DFT results

| crystal | system | functional | remark | Si dopant formation energy with α-cristobalite as the source and m-ZrO₂ as the sink [eV per Si] | dopant-induced shift in the vacuum-level step ΔE_vac (dopant side minus far side) [eV] |
|---|---|---|---|---|---|
| a free-standing (010) film of 6 cation layers cut from polar orthorhombic (Pca21) ZrO2 | polar axis c, 2×1 cell, bare, doped with 1 Si for Zr per 54 Å² cell, dopants in the outermost cation layer | PBEsol on r2SCAN+rVV10 geometries | not checked against measurements | -0.173 | -0.10 |